The Cu_i–Ga_Al center in alpha-Al2O3 (charge 0, spin 1/2, about C3 symmetry, nucleus: Al with 6 O at 1.84 to 1.99 Å, 3.35 Å from the atom with the most spin, mean of 3 alike) was studied in r²SCAN on HSE06 geometries (remark: this charge is never the stable one; the sign means little, as η is near 1), where its ²⁷Al quadrupolar coupling constant equals -2.47 MHz.